Computed values

Q: What does optB88-vdW//rev-vdW-DF2 give for the elementary step CH₂CHCHCO* → CH₂CCHCO* + H* at the Al/Ru-terminated (110) surface of RuAl (remark: the same calculation in rev-vdW-DF2 missed its lab check)?
A: The activation energy from the adsorbed reactant is 0.70 eV and the Ea,app (from the gas-phase reactant) is -1.95 eV.

Q: What does rev-vdW-DF2 give for the dissociation of adsorbed H₂ into 2 H adatoms on Ru(0001) with PF₃ preadsorbed at 2.9 nm⁻² (supercell area of 1.02 nm²) (remark: this method missed its lab check on clean surfaces' barriers)?
A: The activation energy from the adsorbed reactant is 0.04 eV, the reverse reaction barrier with respect to separately adsorbed products is 0.69 eV, the Ea,app (from the gas-phase reactant) is -0.49 eV and the ΔEa,app (covered − clean), with gas-phase reference states is -0.01 eV.

Q: What does optB88-vdW//rev-vdW-DF2 give for cyclo[CH₂CH₂CH₂CH₂CH₂]* + * → cyclo[CH₂CH₂CH₂CH₂CH]* + H* over Ir(100) (remark: the same calculation in rev-vdW-DF2 missed its lab check)?
A: The activation energy from the adsorbed reactant is 0.47 eV and the Ea,app (from the gas-phase reactant) is -0.28 eV.

Q: What does rev-vdW-DF2 give for the reaction Cu(iPr-amd)* → Cu(CH3CH(CH2)NC(CH3)NCH(CH3)CH3)* + H* on Al-terminated θ-CuAl2(001) precovered with 16.4 H per nm² (1.83 nm² cell, iPr-amd: N,N'-diisopropylacetamidinate) (remark: this method missed its lab check on clean surfaces' barriers; the surface itself rearranges; the layer rearranges into a higher form than its reference, and a lower one may exist; may include a further rebuilding of the surface)?
A: The activation energy from the adsorbed reactant is 1.90 eV and the ΔEa,app (covered − clean), with gas-phase reference states is 0.59 eV.

Q: What does rev-vdW-DF2 give for the reaction Rh(CH2CHCHCH2)(Cp)* → Rh(CH2CHCCH2)(Cp)* + H* on Rh(111) precovered with 1.9 (Cp) per nm² (supercell area of 1.57 nm²) (remark: this method missed its lab check on clean surfaces' barriers; an adsorbate's ring lies on the surface, and has nearly left its metal; an adsorbed state may be short-lived; DFT didn't follow the whole path)?
A: The activation energy from the adsorbed reactant is 0.72 eV.

Q: What does rev-vdW-DF2 give for the reaction MoO2I2* → MoO2I* + I* on Mo(321) precovered with 5.4 Si per nm² (1.11 nm² cell) (remark: this method missed its lab check on clean surfaces' barriers; it may split as it lands)?
A: The activation energy from the adsorbed reactant is 0.27 eV.